Simulation summary

We ran r2SCAN on the (11-20) Sc2SbS surface in R3m (9.3 Å thin film) and found that its average distance from each atom to its closest neighbor is 2.606 Å, its film thickness (nucleus to nucleus) is 8.431 Å and its shortest interatomic contact is 2.496 Å.
When the (11-20) surface of Sc4GaC2Bi in P-6m2 (5.0 Å film) is calculated with r2SCAN, the average distance from each atom to its closest neighbor is 2.327 Å, the film thickness (nucleus to nucleus) is 4.244 Å and the shortest interatomic contact is 2.104 Å.
When a thin film exposing the (001) face of MoIrAl (approximately 11 Å in thickness, {10-10}-oriented in the parent hexagonal frame, germanium in place of the outermost aluminum) is calculated with PBEsol, the average distance from each atom to its closest neighbor is 2.451 Å, the geometric thickness (center to center of the outermost atoms) is 10.22 Å and the nearest-neighbour distance from a substitution site to the rest of the slab is 2.571 Å.
We ran r2SCAN on the (100) Pt2ZnGa2 surface in P4/mbm (6.9 Å thin film) and found that its average distance from each atom to its closest neighbor is 2.483 Å, its film thickness (nucleus to nucleus) is 5.931 Å and its shortest interatomic contact is 2.418 Å.
We ran r2SCAN on the (001) surface of BaInAs in Pnma (9.5 Å film) and found that its average distance from each atom to its closest neighbor is 2.939 Å, its film thickness (nucleus to nucleus) is 8.475 Å and its shortest interatomic contact is 2.702 Å.
When the (010) Nb3AsP2 surface in Fdd2 (14.3 Å thin film) is calculated with r2SCAN, the average distance from each atom to its closest neighbor is 2.510 Å, the film thickness (nucleus to nucleus) is 13.21 Å and the shortest interatomic contact is 2.382 Å.
We ran PBEsol on the (110) FePt5 surface in P4/mmm (5.8 Å thin film) and found that its average distance from each atom to its closest neighbor is 2.646 Å, its film thickness (nucleus to nucleus) is 3.796 Å and its shortest interatomic contact is 2.558 Å.
We ran PBEsol on a thin film exposing the (101) face of V8Pt (approximately 11 Å thick, {310} in cubic notation, with tantalum replacing the outermost vanadium) and found that its average distance from each atom to its closest neighbor is 2.521 Å, its geometric thickness (center to center of the outermost atoms) is 10.44 Å and its nearest-neighbour distance from a substitution site to the rest of the slab is 2.500 Å.
When the (110) Hf5Ru4Co surface in P4/mmm (9.1 Å thin film) is calculated with r2SCAN, the average distance from each atom to its closest neighbor is 2.682 Å, the film thickness (nucleus to nucleus) is 6.877 Å and the shortest interatomic contact is 2.513 Å.
When the (10-10) surface of Sc2Se in P63/mmc (9.2 Å film) is calculated with r2SCAN, the average distance from each atom to its closest neighbor is 2.680 Å, the film thickness (nucleus to nucleus) is 8.069 Å and the shortest interatomic contact is 2.606 Å.
When a thin film exposing the (110) face of ZnAl3 (approximately 8 Å thick, {100} in cubic notation, with cadmium replacing the outermost aluminum) is calculated with PBEsol, the average distance from each atom to its closest neighbor is 2.762 Å, the geometric thickness (center to center of the outermost atoms) is 6.857 Å and the nearest-neighbour distance from a substitution site to the rest of the slab is 2.747 Å.
We ran r2SCAN on the (100) WPt2Ni surface in I4/mmm (7.6 Å thin film) and found that its average distance from each atom to its closest neighbor is 2.565 Å, its film thickness (nucleus to nucleus) is 5.744 Å and its shortest interatomic contact is 2.461 Å.
We ran PBEsol on the (110) Fe5Co3PdNi surface in P4mm (7.6 Å thin film) and found that its average distance from each atom to its closest neighbor is 2.385 Å, its film thickness (nucleus to nucleus) is 5.940 Å and its shortest interatomic contact is 2.301 Å.
We ran r2SCAN on the (010) Sr2CaGa2Ge2 surface in Immm (6.9 Å thin film) and found that its average distance from each atom to its closest neighbor is 2.808 Å, its film thickness (nucleus to nucleus) is 5.171 Å and its shortest interatomic contact is 2.458 Å.
When the (100) YPd2Ga surface in Pnma (3.6 Å thin film) is calculated with r2SCAN, the average distance from each atom to its closest neighbor is 2.592 Å, the film thickness (nucleus to nucleus) is 2.237 Å and the shortest interatomic contact is 2.519 Å.
When the (110) surface of YPdAuIn in F-43m (9.6 Å film) is calculated with r2SCAN, the average distance from each atom to its closest neighbor is 2.865 Å, the film thickness (nucleus to nucleus) is 7.428 Å and the shortest interatomic contact is 2.781 Å.
When the (110) surface of MnRu5Ga4 in P4/mmm (8.4 Å film) is calculated with r2SCAN (remark: doubtful), the average distance from each atom to its closest neighbor is 2.553 Å, the film thickness (nucleus to nucleus) is 6.644 Å and the shortest interatomic contact is 2.499 Å.
When the (11-20) surface of AlSiCN in P3m1 (10.8 Å film) is calculated with HSE06, the average distance from each atom to its closest neighbor is 1.804 Å, the film thickness (nucleus to nucleus) is 9.310 Å and the shortest interatomic contact is 1.671 Å.
We ran PBEsol on the (100) SrLaGe4 surface in I-4m2 (6.7 Å thin film) and found that its average distance from each atom to its closest neighbor is 2.701 Å, its film thickness (nucleus to nucleus) is 5.112 Å and its shortest interatomic contact is 2.451 Å.
When the (001) surface of η-AuSn4 in Ccce (6.5 Å film) is calculated with r2SCAN, the average distance from each atom to its closest neighbor is 2.703 Å, the film thickness (nucleus to nucleus) is 4.754 Å and the shortest interatomic contact is 2.700 Å.
When the (110) Fe4Pt surface in I4/m (9.2 Å thin film) is calculated with r2SCAN, the average distance from each atom to its closest neighbor is 2.465 Å, the film thickness (nucleus to nucleus) is 8.377 Å and the shortest interatomic contact is 2.407 Å.
When the (100) Cu2SiS3 surface in Imm2 (10.9 Å thin film) is calculated with HSE06, the average distance from each atom to its closest neighbor is 2.160 Å, the film thickness (nucleus to nucleus) is 9.799 Å and the shortest interatomic contact is 2.056 Å.
When the (010) Li2ZnGeO4 surface in Pmn21 (11.0 Å thin film) is calculated with HSE06, the average distance from each atom to its closest neighbor is 1.819 Å, the film thickness (nucleus to nucleus) is 8.936 Å and the shortest interatomic contact is 1.747 Å.
We ran HSE06 on the (0001) Mg3BN3 surface in P63/m (11.2 Å thin film) and found that its average distance from each atom to its closest neighbor is 1.742 Å, its film thickness (nucleus to nucleus) is 9.228 Å and its shortest interatomic contact is 1.495 Å.
We ran HSE06+D3 on a freestanding sheet of CoAsO4 in C2/m (1-layer) and found that its average distance from each atom to its closest neighbor is 1.838 Å, its geometric thickness (center to center of the outermost atoms) is 1.947 Å, its unit-cell parameter a is 2.813 Å and its unit cell dimension b is 4.827 Å.
When the (100) SrMg2Ir2 surface in I4/mmm (13.1 Å thin film) is calculated with r2SCAN, the average distance from each atom to its closest neighbor is 2.643 Å, the film thickness (nucleus to nucleus) is 11.19 Å and the shortest interatomic contact is 2.399 Å.
We ran r2SCAN on the (110) surface of Sc2FeIn in P4/mmm (9.0 Å film) (remark: doubtful) and found that its average distance from each atom to its closest neighbor is 2.735 Å, its film thickness (nucleus to nucleus) is 7.001 Å and its shortest interatomic contact is 2.511 Å.
We ran r2SCAN on the (100) Zr4ZnIn surface in C2/m (14.6 Å thin film) and found that its average distance from each atom to its closest neighbor is 2.913 Å, its film thickness (nucleus to nucleus) is 13.18 Å and its shortest interatomic contact is 2.785 Å.
We ran r2SCAN on the (11-20) InAuSb2 surface in P3m1 (6.4 Å thin film) and found that its average distance from each atom to its closest neighbor is 2.683 Å, its film thickness (nucleus to nucleus) is 5.519 Å and its shortest interatomic contact is 2.611 Å.
When the (11-20) FeIr2Pd surface in R-3m (6.7 Å thin film) is calculated with PBEsol, the average distance from each atom to its closest neighbor is 2.531 Å, the film thickness (nucleus to nucleus) is 5.512 Å and the shortest interatomic contact is 2.465 Å.
We ran HSE06 on the (110) surface of Ba2Zr3O8 in C2/m (5.7 Å film) and found that its average distance from each atom to its closest neighbor is 2.078 Å, its film thickness (nucleus to nucleus) is 4.191 Å and its shortest interatomic contact is 1.877 Å.
When a thin film exposing the (100) face of Pd8Ag (approximately 8 Å thick, {110} in cubic notation, with cobalt replacing the outermost palladium) is calculated with PBEsol, the average distance from each atom to its closest neighbor is 2.458 Å, the geometric thickness (center to center of the outermost atoms) is 6.331 Å and the nearest-neighbour distance from a substitution site to the rest of the slab is 2.440 Å.